Computed values

* rhombohedral tantalum niobium titanium carbide (TaNb4Ti2C7) (R-3m), N incorporated on the C sublattice (N_{C}) (next to 6 Ti), 14.3% N substitution: HSE06 density of electronic states g(E) within roughly 0.4 eV on either side of the Fermi level 0.282 states/eV per atom
* WCrB2 (I41md): MS1 density of electronic states g(E) within roughly 0.4 eV on either side of the Fermi level 0.420 states/eV per atom
* trigonal intermetallic Co7NiCu4 (P3m1), Pd incorporated on the Co sublattice (Pd_{Co}) (site 4 of 7), 14.3% Pd substitution: HSE06 (remark: doubtful: the cell isn't fully relaxed) density of electronic states g(E) within roughly 0.4 eV on either side of the Fermi level 0.369 states/eV per atom, spin polarization P close to the Fermi level -37.28 %, net magnetic moment of the simulation cell (spin only) 13.31 μ_B, maximum site-projected spin moment 2.200 μ_B
* orthorhombic scandium bismuth selenide (Sc4BiSe3) (Pmmm), neutral Se self-interstitial (Se_{i}), supercell of 32 atoms: BEEF-vdW density of electronic states g(E) within roughly 0.4 eV on either side of the Fermi level 0.556 states/eV per atom